Computed values

ZrP2S6 in P42/m, Sn substituting for P, 1 in 8 by r2SCAN+rVV10 => substitutional energy 1.9 eV
CoLa2Ge2 in C2/m, neutral Co on the Ge site (Co(Ge)) (9-fold site), 30-atom simulation cell by DFT-HSE06 => D(E) averaged from about 0.4 eV below to about 0.4 eV above EF 0.358 states/eV per atom, spin polarization around the Fermi energy -22.97 %, total magnetic moment per cell 6.544 μ_B, maximum spin magnetic moment on a single atom 1.818 μ_B
ZrHfSSe3 in P-3m1, neutral S on the Se site (S(Se)) (site 3 of 3), 48-atom host supercell, chemical potentials taken from the elemental phases by PET-MAD-S 1.6+D3(BJ) (machine-learned potential) => energy of formation -0.5 eV
YSbS3 in P21/m, (010) surface, 8.1 Å thick film by HISS => ionization energy 6.3 eV
WTi3 in Cmcm, (001) surface, 4.4 Å thick film by vdW-DF-cx (remark: doubtful: it includes the strain energy of another functional's geometry) => γ_surf 2.2 J m⁻²
scheelite-type ZnSrF4, (001) surface, 8.7 Å thick film by DFT-HSE06 => computed direct gap Eg,dir 7.237 eV
Co2Sc3Si4 in C2/m, (010) surface, 5.8 Å thick film by DFT-HSE06 (remark: doubtful: it includes the strain energy of another functional's geometry) => γ_surf 2.0 J m⁻²
Al3Cu2 in P-3m1, Ge on the Cu site (Ge(Cu)), 1-in-12 replacement by WC (remark: doubtful: it includes the strain energy of another functional's geometry) => substitutional energy 1.7 eV
tetragonal perovskite SrCsCl3, (100) surface, 15.5 Å thick film by PET-OMAD-S (machine-learned potential) => γ_surf 0.2 J m⁻²
MgCd7Se6Te2 in C2, Cl substituting for Se (site 2 of 3), 1 in 18 by DFT-HSE06 (remark: doubtful) => substitutional energy 0.8 eV
Cd5ZnHg4S6Te4 in Cm by DFT-PBEsol => formation energy -0.4 eV per atom
Zn4Pd2Pt3 in P-3m1, neutral missing Pd atom (V(Pd)), 36-atom host supercell, chemical potentials taken from the elemental phases by DFT-PBEsol => energy of formation 1.3 eV
FeAs, (001) thin film, ~9 Å thick by DFT-HSE06 (remark: not the ground state) => total magnetic moment per atom 1.2 μ_B/atom
Au5In2 in C2/c by DFT-r2SCAN (remark: doubtful: it includes the strain energy of another functional's geometry) => formation energy -0.1 eV per atom
ErNa3Cl6 in P21/c, (010) surface, 7.3 Å thick film by DFT-PBEsol => total magnetic moment per atom 0.3 μ_B/atom
Ta8Nb5 in P-1, neutral Nb-on-Ta antisite (site 4 of 4), 26-atom cell by DFT-PBEsol => D(E) averaged from about 0.4 eV below to about 0.4 eV above EF 1.303 states/eV per atom
Zn3Hg2S4Se in I-4m2, (100) surface, 3.9 Å thick film by DFT-HSE06 => electron affinity χ 3.6 eV
Nb3ZrN4 in P-6m2, (11-20) surface, 4.5 Å thick film by DFT-PBEsol => vacuum work function 3.9 eV
U4Ir4GaSn in P4/m by DFT-HSE06 => total magnetic moment per atom 0.8 μ_B/atom
CaSrI4 in P2/m, Br on the I site (Br(I)) (next to 1 Ca and 2 Sr), 1-in-16 replacement by HSE06+D3(BJ) => computed widest gap in the density of states around EF 4.361 eV, computed occupied-unoccupied gap 4.361 eV
CoFe3Mn in Imm2, (110) surface, 4.0 Å thick film by mBEEF (remark: doubtful: it includes the strain energy of another functional's geometry) => γ_surf 1.9 J m⁻²
In2Te3 in R-3c, (0001) surface, 6.7 Å thick film by DFT-PBEsol => ionization energy 5.2 eV
InFe2Hf3 in P4/mmm, (110) surface, 12.9 Å thick film by vdW-DF-cx => vacuum work function 3.9 eV
InNi2Mg in P63/mmc, (10-10) surface, 7.4 Å thick film by HSEsol (remark: doubtful: it includes the strain energy of another functional's geometry) => γ_surf 1.8 J m⁻²